Simulation summary

formula; space group; case; method; remark; result
Ti3Ni5(110); #123; 10.8 Å thick layer; vdW-DF3-opt2; -; work function 4.5 eV
LiScTi2O6; #26; Mg dopant on a Li site, substitution level 1/4; GGA-PBEsol; -; substitution energy 0.3 eV
Mg2Zn3S4Se; I-4m2; (100) surface, 3.9 Å film; HSE12; -; ionization energy 7.0 eV
AgAuTe; #12; -; PET-OMat-S (machine-learned potential); doubtful: it relaxed to a cell whose proportions differ from the given one's by over 8%; energy of formation -0.1 eV/atom
NbPt2; Immm; Pb substituting for Pt, 1 in 18; PET-OMat-S (machine-learned potential); -; substitution energy 2.2 eV
Ni3Sn2Sb2; #8; -; GGA-PBEsol; -; energy of formation -0.3 eV/atom
BaPd2Au(11-20); #166; 9.2 Å thick layer; HISS; -; density of states within about 0.2 eV of the Fermi level 0.264 states/eV per atom
BaAuGe2; Cmcm; (001) surface, 6.7 Å film; GGA-PBEsol; -; work function 3.6 eV
Mg2B; #164; -; MGGAC; -; density of states within about 0.2 eV of the Fermi level 0.209 states/eV per atom
GaAlBAs3; Cm; -; r²SCAN; -; hole mass (harmonic mean over directions) 0.194 m_e
MnSnSb2O8; #65; -; GGA-PBEsol; "not the ground state; without LO-TO splitting"; top optical phonon 664 cm-1
CoIrAl2O8; #71; -; GGA-PBEsol; doubtful; energy of formation -1.7 eV/atom
Ta2VMo3; #123; -; HSEsol; -; calculated band gap 0.0 eV
Sc2ZrPd3(110); #123; 9.1 Å thick layer; HSE; -; density of states within about 0.2 eV of the Fermi level 0.530 states/eV per atom
AuCoS2; #166; Rh dopant on a Co site, substitution level 1/7; PBEsol+DMFT; -; "largest lasting moment of a d shell in the paramagnet 0.042 μB; largest instantaneous moment of a d shell 1.263 μB"
BaMgAsH; #156; -; HSE; -; calculated band gap 2.5 eV